| Formula | Method | Elastic modulus C$_{44}$ [GPa] | observed |
|---|---|---|---|
| cubic niobium monocarbide | PBEsol | 170.7 | C44 = 150 GPa (rock salt, single crystal) |